Computed values

Compound & Space group & System & Theory & Remark & Result \\
\hline
tetragonal W$_4$Mo$_3$ & I4/mmm & +2% uniaxial deformation along [110] & r2SCAN+rVV10 & doubtful & electronic density of states near the Fermi level (within about 0.2 eV) 0.442 states/eV per atom \\
NaLa2TaO6 & P21/c & +0.8% biaxial strain in the (100) plane & r2SCAN & - & strain energy per atom 0.997 meV per atom; average in-plane normal stress (+ tensile, − compressive) 1.598 GPa \\
tetragonal Ca$_2$MoO$_5$ & I4mm & - & HSE06 & doubtful & reciprocal of the direction-averaged inverse hole effective mass 2.457 m₀ \\
orthorhombic Sr$_2$In$_2$Se$_5$ & Ima2 & - & mBEEF & - & calculated E$_g$ 0.48 eV \\
C14H12N2S4 & P-1 & at 2 GPa & PET-MAD-S 1.6+D3(BJ) (machine-learned potential) & - & volume per atom 10.0 Å^3/atom \\
tetragonal HoSb$_2$O$_4$Cl & P4/mmm & - & PBEsol & - & magnetic moment per atom 0.50 Bohr magnetons per atom \\
C2N2O6S2 & C2/c & at 6 GPa & HSE06+D3(BJ) & - & volume per atom 10.5 Å^3/atom \\
cubic Ni$_7$Sn & Fm-3m & 1.5 GPa & r2SCAN & - & magnetic moment per atom 0.46 Bohr magnetons per atom \\
tetragonal TaCo$_8$ & I4/mmm & spin-paired calculation & r2SCAN & doubtful: it includes the strain energy of another functional's geometry & relative energy (reference: run with ferromagnetic initial moments) 313.2 meV per Co atom \\
tetragonal Sc$_2$GeO$_2$ & I4/mmm & - & MACE-MPA-0 (machine-learned potential) & - & volume per atom 16.0 Å^3/atom \\
cubic LaN$_2$ & Fm-3m & - & HSE06 & - & E$_f$ 0.95 eV atom⁻¹ \\
orthorhombic LuTaO$_4$ & Cmc2$_1$ & uniaxial [001] strain of +3%, laterally clamped & PBEsol & - & reciprocal of the direction-averaged inverse hole effective mass 2.055 m₀; strain energy per atom 7.790 meV per atom; σ (uniaxial, tension positive) 6.653 GPa \\
trigonal Nb$_{10}$Si$_7$ & P-31m & - & r2SCAN & - & electronic density of states near the Fermi level (within about 0.4 eV) 0.454 states/eV per atom; G$_{Hill}$ 115.6 GPa; Young's modulus (Voigt–Reuss–Hill average) 290.3 GPa; elastic tensor component C$_{11}$ 377.7 GPa; elastic tensor component C$_{12}$ 119.6 GPa; elastic tensor component C$_{13}$ 105.0 GPa \\
tetragonal CdB$_2$O$_4$ & I4/m & in the MgB$_2$O$_4$ lattice & HSE06 & - & calculated E$_g$ 4.57 eV \\
tetragonal Hf$_5$Zn$_4$Al & P4/mmm & - & MS-B86bl & - & E$_f$ -0.22 eV atom⁻¹ \\
VNbTaO6 & P42nm & no spin & optPBE-vdW & - & electronic density of states near the Fermi level (within about 0.4 eV) 0.483 states/eV per atom \\